Simulation summary

* Be2CdHgTe4 [I-4]: DSH computed largest energy gap near the Fermi level 2.232 eV, computed HOMO-LUMO gap 2.232 eV
* MgZr3 [R-3m, no. 166]: r²SCAN unit-cell edge length a 3.214 Å, c lattice constant 31.35 Å, calculated density 5.293 g/cc, average nearest-neighbor distance 3.167 Å, shortest interatomic distance 3.152 Å
* ZnSnAsSb [Cc], Pb substituting for Sn, 1 in 8: r2SCAN+rVV10 energy of substitution 0.50 eV
* hexagonal ZnIn2S4 [P-3m1, no. 164], As dopant on a S site (site 1 of 4), 1 in 24: rev-vdW-DF2 (remark: doubtful: the moment doesn't fit the electron count, so bands are partly filled on this k-mesh) total spin moment per cell 0.778 μB, maximum site-projected spin moment 0.109 μB
* CoZnSn [Ama2, no. 40], (010) facet, 8.1 Å film: HSE computed E_g 0.00 eV
* Cd2Hg3ZnS6 [P3m1, no. 156], neutral S vacancy (site 5 of 6), 48-atom cell: r²SCAN average outward breathing displacement of the defect's nearest neighbours -0.287 Å, max. displacement of host atoms 1.422 Å
* Ca3In4Ge2 [P31m], neutral In vacancy (12-fold site), 27-atom cell: GGA-PBEsol average DOS within approximately ±0.4 eV of the Fermi level 0.336 states/eV per atom
* MnFeZrSi2 [I-4m2], Mo substituting for Zr, 1 in 5: GGA-PBEsol average DOS within approximately ±0.4 eV of the Fermi level 0.723 states/eV per atom, spin polarization near the Fermi level -31.38 %, total spin moment per cell 15.72 μB, maximum site-projected spin moment 2.062 μB
* Nb3Mo2CrC4N2 [C2/m]: GGA-PBEsol (remark: not the ground state; doubtful) average DOS within approximately ±0.4 eV of the Fermi level 0.500 states/eV per atom, enthalpy of mixing ΔH_mix from the C2/m end members Nb3Mo2CrN6 and Nb3Mo2CrC6 -18.84 meV/atom
* MgMn2O8 [P-3m1, no. 164], isolated sheet, 2 layers: r2SCAN+D3(BJ) (remark: doubtful) harmonic average of the effective mass of holes over crystal directions 2.117 mₑ
* PtAl4Si [P4/mmm], neutral Si vacancy, 24-atom cell: HSE average DOS within approximately ±0.4 eV of the Fermi level 0.249 states/eV per atom
* Mg2Sc3Hf [P4/mmm, no. 123], Cu dopant on a Mg site, 1 in 8: HSE energy of substitution 0.17 eV
* In3As2Sb [Cmc2_1, no. 36]: MACE-MPA-0 (machine-learned potential) mean atomic volume 31.7 A^3/atom
* Y5Hf3N8 [R-3m, no. 166], neutral Y vacancy (site 1 of 3), 32-atom cell: GGA-PBEsol average DOS within approximately ±0.4 eV of the Fermi level 0.131 states/eV per atom
* M-type GdTaO4, Na dopant on a Gd site, 1 in 4: r²SCAN energy of substitution 9.77 eV
* Sc2HfN3 [P-3m1], C substituting for N (next to 3 Hf and 3 Sc), 1 in 12: SevenNet-l3i5 (machine-learned potential) energy of substitution 1.99 eV
* CaRu2BSn2 [P4/mmm]: BEEF-vdW average DOS within approximately ±0.4 eV of the Fermi level 0.366 states/eV per atom
* SrCo2Sb2 [I4/mmm], (101) surface, 8.0 Å film: HSE magnetization M 0.74 μ_B/atom
* Ba2In2Bi2P [C2/m, no. 12], (010) facet, 6.5 Å film: HISS (remark: doubtful: it includes the strain energy of another functional's geometry) surface energy σ 0.57 J m⁻²
* ZrSn2S5Se [Cm], sheet, 2 layers: HSE06+D3 conduction band minimum below the vacuum level 5.38 eV
* Mg7Sb [Fm-3m, no. 225], Li dopant on a Mg site (next to 12 Mg), 1 in 28: PET-OMat-S (machine-learned potential) energy of substitution -0.20 eV
* GeAs2Te4 [R-3m], V substituting for Ge, 1 in 4: rVV10 (remark: doubtful) energy of substitution 0.16 eV
* RuIrCo2Zn12 [Fmm2, no. 42]: HSE average DOS within approximately ±0.4 eV of the Fermi level 0.329 states/eV per atom
* Ca2IrGaO6 [C2/m, no. 12], Si dopant on a Ga site, 1 in 4: r²SCAN unit-cell edge length a 9.315 Å, length of lattice vector b 5.362 Å, c lattice constant 5.431 Å, mean dopant–neighbour distance over the 6 closest atoms 1.820 Å, atomic volume change ΔΩ/Ω_0 -1.962 %
* V3Cu [Cmmm, no. 65]: r2SCAN+D3(BJ) average DOS within approximately ±0.2 eV of the Fermi level 0.858 states/eV per atom, ⟨v_F⟩ 3.494 10⁵ m/s
* HfTiAg2 [P4mm, no. 99]: r²SCAN average DOS within approximately ±0.2 eV of the Fermi level 0.556 states/eV per atom, ⟨v_F⟩ 4.073 10⁵ m/s
* MnRh2S4 [I4_1/amd, no. 141], Al dopant on a Rh site, 1 in 8: BEEF-vdW total spin moment per cell 0.001 μB, maximum site-projected spin moment 4.059 μB
* ZrSn4S4Se6 [P3m1, no. 156], neutral Se vacancy (site 5 of 6), 45-atom cell: HSE06+D3(BJ) computed largest energy gap near the Fermi level 0.759 eV, computed HOMO-LUMO gap 0.000 eV
* In5P2AsSb2 [F222], Ge substituting for In (next to 4 Sb), 1 in 15: r²SCAN unit-cell edge length a 6.189 Å, length of lattice vector b 6.190 Å, c lattice constant 31.05 Å, mean dopant–neighbour distance over the 4 closest atoms 2.694 Å, atomic volume change ΔΩ/Ω_0 -0.382 %
* Ta5Ru6Ni [Immm], (001) surface, 12.8 Å film: r²SCAN workfunction 4.75 eV
* Ba2Ag5BiS6 [C2/m, no. 12], Se dopant on a S site (next to 1 Ag, 3 Ba and 2 Bi), 1 in 18: GGA-PBEsol energy of substitution 0.17 eV
* LiScPb2O6 [R3, no. 146], neutral interstitial O, 40-atom cell, from the pure elements: r2SCAN+rVV10 formation energy E_f 1.26 eV